First-principles data

crystal & symmetry & method & magnetization M [μ_B/atom] & expt. \\
\hline
Ca2HfWO6 & P21/c & r2SCAN+U & 0.0 & - \\
La6MgGe2 & Immm & r²SCAN & 0.1 & - \\
Na2CuMnI6 & R3 & r2SCAN+U+rVV10 & 0.4 & - \\
Ta14NbV & Cmmm & r²SCAN & 0.0 & - \\
Pb2U3Se8 & C2/m & r2SCAN+rVV10 & 0.5 & - \\
Ni15Zn4Sb & P4/mmm & r²SCAN & 0.0 & - \\
RuPt3 & P4/mmm & r²SCAN & 0.0 & - \\
γ′-NbCo3 & - & r²SCAN & 0.4 & NbCo3 (C15, Fd-3m): saturation moment per atom 0.128 μB \\
C15 Laves phase CeRh2 & - & r²SCAN & 0.2 & - \\
BaNb(BO3)2 & R-3 & r²SCAN & 0.0 & - \\
V2NiRh5 & I4/mmm & r²SCAN & 0.1 & - \\
CoRuIr2 & P4/mmm & r²SCAN & 0.5 & - \\
Zn3MnCr8Te16 & R3m & r2SCAN+rVV10 & 1.0 & - \\
Ni2FeGe & P4/mmm & r²SCAN & 0.0 & - \\
FeZrCl6 & C2/c & r2SCAN+U+rVV10 & 0.0 & - \\
Zr6IrCu5 & Cmmm & r²SCAN & 0.2 & - \\